{"formula": "ordered Sn₀.₁₂₅Ge₀.₁₂₅Si₀.₇₅", "sg": "P3m1, #156", "case": "neutral Ge on the Si site (site 4 of 6), 32-atom cell, chemical potentials of the pure elements", "xc": "r²SCAN", "formation enthalpy [eV]": -0.02}
{"formula": "Sn₃Ti₅", "sg": "P6₃/mcm, #193", "case": "As on the Sn site, 16.7% As substitution", "xc": "PBEsol", "electronic density of states near the Fermi level (within about 0.4 eV) [states/eV per atom]": 0.888}
{"formula": "AlCu", "sg": "P21/m", "xc": "MS-PBEl", "remark": "doubtful: it includes the strain energy of another functional's geometry", "ΔEf [eV/atom]": -0.22, "experiment": "AlCu (C2/m): formation enthalpy -9.5 kcal/mol (298 K)"}
{"formula": "Ta5Nb3C2N2", "sg": "P3m1", "case": "neutral C vacancy (site 2 of 2), 48-atom cell", "xc": "r²SCAN", "average outward breathing displacement of the defect's nearest neighbours [Å]": 0.025, "largest displacement of a host atom [Å]": 0.030}
{"formula": "TiNi2Te3", "sg": "P21/m", "case": "Hf substituting for Ti, 1 in 4", "xc": "LDA", "remark": "doubtful: it includes the strain energy of another functional's geometry", "substitution energy [eV]": -0.12}
{"formula": "stannite Cu2CdGeSe4", "sg": "I-42m", "case": "Li substituting for Cd, 1 in 4", "xc": "LAK", "remark": "doubtful: it includes the strain energy of another functional's geometry", "substitution energy [eV]": -0.76}
{"formula": "Cd2OSe", "sg": "I-42d", "case": "(110) surface, 3.9 Å film", "xc": "r2SCAN+D4", "ionization energy [eV]": 6.11}
{"formula": "W₃Ta₃Si₂Ge", "sg": "P6̄2m, #189", "xc": "r²SCAN", "volume [Å³ per atom]": 15.6}
{"formula": "Zr₂NaAsTe₂", "sg": "R3̄m, #166", "case": "neutral vacancy on the As sublattice, 24-site supercell", "xc": "PBEsol", "electronic density of states near the Fermi level (within about 0.4 eV) [states/eV per atom]": 0.425}
{"formula": "(001)-oriented Sn₄Zn surface", "sg": "Ccce, #68", "case": "d_slab = 9.8 Å", "xc": "HSE06", "vacuum work function [eV]": 4.26}
{"formula": "ordered TiPtGe₀.₇₅Si₀.₂₅", "sg": "R3m, #160", "case": "neutral vacancy on the Pt sublattice (site 3 of 4), 36-site supercell", "xc": "HSE06", "calculated largest energy gap near the Fermi level [eV]": 0.857, "calculated occupied-unoccupied gap [eV]": 0.857}
{"formula": "Co₂FeB", "sg": "Pnma, #62", "xc": "r²SCAN", "total magnetic moment per atom [μB/atom]": 1.39}
{"formula": "PdTa", "sg": "P4/mmm, #123", "xc": "r2SCAN+SOC", "electronic density of states near the Fermi level (within about 0.2 eV) [states/eV per atom]": 0.743, "average Fermi velocity [10⁵ m/s]": 5.353}
{"formula": "(101̄0)-oriented beta-sodium azide surface", "case": "d_slab = 5.3 Å", "xc": "HSE06", "electron affinity (EA) [eV]": 2.00}
{"formula": "LaIrO4", "sg": "P21/c", "case": "Co substituting for Ir, 1 in 4", "xc": "HSE06", "net magnetic moment of the simulation cell (spin only) [Bohr magnetons]": 2, "max. atomic spin moment ms [Bohr magnetons]": 1.849}
{"formula": "(101̄0)-oriented SnCdRb₂Cl₆ surface", "sg": "R3̄, #148", "case": "d_slab = 8.7 Å", "xc": "LDA", "electron affinity (EA) [eV]": 3.76}